{"compound": "diamond cubic silicon", "space_group": "Fd-3m", "system": "interstitial H paired with substitutional Sn, M_tot = 0 μ_B at q = +1, M_tot = 1 μ_B at q = 0, metastable state at q = 0", "method": "HSE06", "remark": "one charge is never the lowest (negative U)", "transition level ε(0/+) measured from the VBM [eV]": 1.05, "transition level ε(0/+) measured down from the CBM [eV]": 0.09}
{"compound": "surface reaction SiCl3I_ads → SiCl2I_ads + Cl_ads on CoSi(100), Co/Si termination", "method": "harmonic transition-state theory on RPBE//rev-vdW-DF2", "remark": "DFT didn't follow the whole path; the reactant is unbound in this method, so this means little", "log10(kf/s⁻¹) at 200 °C": 9.7, "log10(kf/s⁻¹) at 300 °C": 10.2, "log10(kf/s⁻¹) at 400 °C": 10.5}
{"compound": "gaseous SiCl3I⁺", "system": "doublet, cation of: trichloroiodosilane", "method": "ωB97X-D3(BJ)", "maximum Hirshfeld spin population on a single Cl atom": 0.07, "integrated spin density on the I atom (Hirshfeld partitioning)": 0.92}
{"compound": "elementary step CH2CH(CH2)O* + * → CH2CHCH2* + O* on Mo(110)", "method": "harmonic transition-state theory on rev-vdW-DF2", "remark": "this method missed its lab check on barriers", "log10(kf/s⁻¹) at 200 °C": 12.5, "log10(kf/s⁻¹) at 300 °C": 12.6, "log10(kf/s⁻¹) at 400 °C": 12.7, "300 °C reverse rate constant per site at unit coverages, log10(k/s⁻¹)": -4.9}